TlAlCl<sub>4</sub> (space group I4/mcm)
functional: DFT (PBEsol)
volume: 25.4 Å³/atom

Pb<sub>4</sub>SnS<sub>3</sub>Te<sub>2</sub> (space group I4mm), under uniaxial strain of -1% in the [110] direction
functional: DFT-LDA
volume: 27.7 Å³/atom